With optB88-vdW, we obtain for rock-salt PbSe (space group Fm-3m) a calculated density of 7.97 g/cm3. In the lab, it shows a density of 8.274 g/cm³ (NaCl type, 300 K).
Calculations on AgScS<sub>2</sub> (space group C2, monoclinic) with r²SCAN yield a magnetization M of 0.0 μB per atom.
Calculations on CuGaTe2 (space group C222) with r²SCAN yield a volume per atom of 27 Å³ per atom.
With r2SCAN+rVV10, we obtain for CuI (space group Fm-3m) a calculated density of 6.95 g/cm3, a decomposition energy (negative if stable) of 221 meV per atom and a cohesive energy E<sub>c</sub> of 2.77 eV/atom. As measured, CuI (F-43m) has a density of 5.63 g/cm³ (298 K) and a cohesive energy of 123 kcal/mol (four-coordinate structure).
With PET-OMat, we obtain for Th2MoC2 (space group I4/mmm) an isochore slope dP/dT at 300 K computed with a machine-learned force field of 2.19 MPa/K.
Calculations on SrSnP (space group P4/nmm) with r2SCAN+rVV10 yield a current spin polarization P (majority minus minority) of 0.0 %, an rms Fermi velocity of 8.17 10⁵ m/s, an ω<sub>p</sub>,min over all directions of 1.85 eV, a ρλ of 26.4 10⁻¹⁶ Ω m², a (ρλ)_min (best transport axis) of 19.8 10⁻¹⁶ Ω m² and a worst-axis ρλ product of 79.9 10⁻¹⁶ Ω m².
With r²SCAN, we obtain for SrLaCd<sub>2</sub>Ge<sub>2</sub> (space group P-3m1, trigonal) a formation energy from the elements of -0.6 eV/atom.
Calculations on zirconium tetrabromide (space group I-42m, tetragonal) with r2SCAN+rVV10 yield a volume per atom of 36 Å³ per atom.
With G0W0 with spin-orbit coupling, we obtain for Sr₂AsBr (space group #166) a calculated energy band gap of 2.5 eV.
With r2SCAN+rVV10, we obtain for Pd<sub>3</sub>H<sub>4</sub> (space group R-3m, rhombohedral) a current spin polarization P (majority minus minority) of 0.0 %, an rms Fermi velocity of 8.96 10⁵ m/s, an ω<sub>p</sub>,min over all directions of 6.63 eV, a ρλ of 10.1 10⁻¹⁶ Ω m², a (ρλ)_min (best transport axis) of 9.8 10⁻¹⁶ Ω m² and a worst-axis ρλ product of 10.8 10⁻¹⁶ Ω m².
With r2SCAN+rVV10, we obtain for vanadyl arsenate (space group C2/c, monoclinic) a calculated density of 3.70 g/cm3, a decomposition energy (negative if stable) of 36 meV per atom and a cohesive energy E<sub>c</sub> of 5.05 eV/atom.
With r²SCAN, we obtain for ThCoH<sub>4</sub> (space group P2<sub>1</sub>/m, monoclinic) (no spin) a formation energy from the elements of -0.4 eV/atom.